At the DFT-LDA level, the hafnium zirconium oxide HfZr3O8 [P-4m2] shows a formation enthalpy of -3.81 eV per atom. According to DFT-LDA, PbPd3Se4 [Pmmm] (on the lattice of PbPd3S4) has an average DOS within approximately ±0.2 eV of the Fermi level of 0.306 states/eV per atom. According to GGA-PBEsol, MoCSi [I4mm] has an average DOS within approximately ±0.2 eV of the Fermi level of 0.403 states/eV per atom and a mean Fermi speed of 4.799 10⁵ m/s. At the PBE+D3 level, Cs2BaGeI6 [P4/mmm] (at 1.5 GPa) shows a volume of 48.3 Å^3/atom. According to GGA-PBE, intermetallic SnAl7 [P4/mmm] has a volume of 18.1 Å^3/atom. According to PBE+U, the barium molybdenum chromium oxide Ba4MoCr3O12 [I4/mmm] has a largest local magnetic moment (spin contribution) of 2.850 μB. According to GGA-PBEsol, the manganese antimonide Mn2Sb [P4/nmm] (spin-restricted) has an average DOS within approximately ±0.2 eV of the Fermi level of 1.342 states/eV per atom and an energy relative to the FM-initialized state of -17.05 meV per Mn atom. At the GGA-PBEsol level, a freestanding sheet of niobium rhenium sulfide NbReS4 (+2.4% in-plane biaxial strain) shows a VBM depth below vacuum of 5.65 eV.